## AgHS (Aem2), +1.5% biaxial (100) strain at constant perpendicular cell length
HSE06+D3 results
min. optical phonon freq. at Γ (imag. as negative): 48.69 cm-1

## Sc3FeRh2 (P4/mmm)
PBEsol results
shear sound speed (polycrystalline): 2.903 km s⁻¹
Debye temperature from elastic constants: 387.5 K

## BiSbS2O6F2 (Pm)
PBEsol results
heat of formation: -1.5 eV/atom

## Ga2Al2PSb3 (Pmm2)
PET-MAD-S 1.6 (machine-learned potential) results
G_VRH: 32.31 GPa
VRH-averaged elastic modulus E: 81.05 GPa
ν_VRH: 0.254
empirically predicted hardness HV: 4.879 GPa
polycrystalline P-wave velocity: 4.630 km s⁻¹
shear sound speed (polycrystalline): 2.657 km s⁻¹

## Hf3Se2 (I4/mmm)
rVV10 results
min. optical phonon freq. at Γ (imag. as negative): 70.04 cm-1

## TiNbVW (F-43m), (001) in-plane biaxial strain of -1.5%
vdW-DF3-opt2 results
volume per atom: 15 Å^3/atom

## wolframite InTaO4 (P2/c)
PBEsol results
mean high-frequency relative permittivity: 4.954
orientationally averaged refractive index in the long-wavelength limit: 2.226

## MgHg4Se2Te3 (R3m), lattice fixed to that of CdHg4Se2Te3
HSE06 results
theoretical VBM–CBM gap: 0.0 eV